We ran r2SCAN meta-GGA on an O atom (bonded to 1 In and 2 Ga; 1.77 Å from the defect) at interstitial H (charge +1; as a hydroxyl; nearest metals Zn at 2.3 Å, Ga at 2.4 Å, In at 2.5 Å, In at 2.8 Å and Zn at 3.0 Å) in melt-quenched amorphous InGaZnO4 (quench rate 3 K/ps) (remark: not checked against measurements; a learned potential made the glass; includes a lasting rearrangement of the glass; without the cell's charged background, about 0.2 eV higher per unit of positive charge; with the core hole its sign may differ) and found that its initial-state O 1s core-level shift (CLS) from the mean O binding energy in the defect-free film is 0.23 eV and its change in the atom's initial-state O 1s binding energy on introducing the defect is 0.22 eV.